Computed values

r2SCAN+rVV10 run on rhombohedral Sc1 Se6 Tl1 Zr2 [R-3, rhombohedral] finished: shear modulus = 16 GPa, Young's modulus = 41 GPa
r2SCAN run on monoclinic Be1 Ga2 O4 [P21/m, monoclinic] finished: shear modulus = 53 GPa, Young's modulus = 144 GPa
r2SCAN run on rhombohedral B2 O6 Sr1 Ti1 [R-3, rhombohedral] finished: shear modulus = 54 GPa, Young's modulus = 141 GPa
r2SCAN run on Y2TaReB8 [Pmc21] finished: shear modulus = 204 GPa, Young's modulus = 470 GPa
r2SCAN run on monoclinic Mo2 Nb1 O16 Y5 [P2/c, monoclinic] finished: shear modulus = 55 GPa, Young's modulus = 144 GPa
r2SCAN+U run on InV3O8 [P1] finished: shear modulus = 45 GPa, Young's modulus = 123 GPa
r2SCAN+rVV10 run on triclinic O20 Sb1 V7 [P1, triclinic] finished: shear modulus = 76 GPa, Young's modulus = 191 GPa
r2SCAN run on trigonal B10 S2 Zr7 [P-3m1, trigonal] finished: shear modulus = 191 GPa, Young's modulus = 442 GPa
r2SCAN run on monoclinic Dy2 O6 Ti1 Zn1 [Pm, monoclinic] finished: shear modulus = 56 GPa, Young's modulus = 148 GPa
r2SCAN+D4 run on monoclinic Te6 Th1 Zr1 [Pm, monoclinic] finished: shear modulus = 15 GPa, Young's modulus = 37 GPa
r2SCAN run on orthorhombic Ni1 P2 [Pbca, orthorhombic] finished: shear modulus = 114 GPa, Young's modulus = 276 GPa
r2SCAN run on tetragonal Ca1 Te2 Y1 [P4/mmm, tetragonal] finished: shear modulus = 31 GPa, Young's modulus = 78 GPa
PBEsol run on rhombohedral H2 Hf3 N1 [R-3m, rhombohedral] finished: shear modulus = 86 GPa, Young's modulus = 222 GPa
r2SCAN run on tetragonal Al6 Hf1 Ta1 [I4mm, tetragonal] finished: shear modulus = 94 GPa, Young's modulus = 226 GPa
r2SCAN run on hexagonal B1 Re2 [P63/mmc, hexagonal] finished: shear modulus = 199 GPa, Young's modulus = 508 GPa
r2SCAN run on tetragonal Co1 Hf4 Si1 [P4/mcc, tetragonal] finished: shear modulus = 44 GPa, Young's modulus = 120 GPa
r2SCAN run on ZnAl3SiN5 [P2221] finished: shear modulus = 131 GPa, Young's modulus = 326 GPa
r2SCAN+U run on Ni4VO4(PO4)F2 [P21/c] finished: shear modulus = 50 GPa, Young's modulus = 132 GPa
r2SCAN+rVV10 run on BeGaAsTe [Pna21] finished: shear modulus = 44 GPa, Young's modulus = 107 GPa
r2SCAN run on cubic Al1 W3 [Fm-3m, cubic] finished: shear modulus = 72 GPa, Young's modulus = 198 GPa
r2SCAN run on monoclinic B32 Lu7 Os1 Re2 Th1 V5 [Pm, monoclinic] finished: shear modulus = 209 GPa, Young's modulus = 479 GPa
r2SCAN run on Be12BC5 [P-3m1] finished: shear modulus = 215 GPa, Young's modulus = 472 GPa
r2SCAN run on rhombohedral N4 Os1 Tc7 [R3m, rhombohedral] finished: shear modulus = 191 GPa, Young's modulus = 489 GPa
PBEsol run on cubic Co12 Cu1 Mn1 Sn7 Zr7 [F-43m, cubic] finished: shear modulus = 76 GPa, Young's modulus = 196 GPa
r2SCAN+U run on hexagonal La1 O6 Sb1 Ti1 [P6322, hexagonal] finished: shear modulus = 50 GPa, Young's modulus = 134 GPa
PBEsol run on hexagonal B4 Nb1 [P63/mmc, hexagonal] finished: shear modulus = 150 GPa, Young's modulus = 377 GPa
r2SCAN run on tetragonal As4 Cd1 Hg1 Si2 [I-4, tetragonal] finished: shear modulus = 35 GPa, Young's modulus = 89 GPa
PBEsol run on cubic H7 Li6 Pd2 [Fm-3m, cubic] finished: shear modulus = 32 GPa, Young's modulus = 82 GPa
r2SCAN+rVV10 run on BaZnPbSb [I4/mmm] finished: shear modulus = 20 GPa, Young's modulus = 51 GPa
r2SCAN run on orthorhombic O2 Ti1 [Pbcn, orthorhombic] finished: shear modulus = 110 GPa, Young's modulus = 280 GPa; vs experiment: O2 Ti1 (phase not stated): Young's modulus 284.2 GPa (ceramic, pore-free); O2 Ti1 (tetragonal): shear modulus 113 GPa (293 K, polycrystal average from single-crystal data)
r2SCAN run on triclinic As1 Ba2 K1 O12 Rb2 W2 [P-1, triclinic] finished: shear modulus = 14 GPa, Young's modulus = 35 GPa
r2SCAN run on Cu3Ta2O8 [P-1] finished: shear modulus = 57 GPa, Young's modulus = 149 GPa